Simulation summary

When the Mg-vacancy pair (Mg_Ga–V_N) in hexagonal GaN (charge +1, spin 1/2, about Cs symmetry, nucleus: Ga with 3 N at 1.89 to 1.90 Å, with the most spin, mean of 2 alike) is calculated with r2SCAN on HSE06 geometries (remark: this charge is never the stable one; the isotropic part lacks core polarization; in a test radical the isotropic part was over 25% off the all-electron value), the Fermi contact term for ⁶⁹Ga is 104 MHz and the ⁶⁹Ga anisotropic hyperfine parameter b (A∥ = a + 2b) is 32.6 MHz.